DFT results

At the GGA-PBEsol level, MgAl2B4 (space group Immm) shows a net spin moment of 0.00 μB per atom. According to r2SCAN+rVV10, trigonal Cs2AgGaF6 (space group P-3m1) has a theoretical E_g of 3.42 eV. According to r2SCAN+rVV10, orthorhombic K2PdTe2 (space group Immm) has a lowest zone-center optical phonon frequency of 49 cm⁻¹ and an ω_max(Γ) with LO–TO splitting of 204 cm⁻¹. At the r2SCAN+rVV10 level, Zr2CCl2 (space group P-3m1) shows an E_form of -1.79 eV atom⁻¹.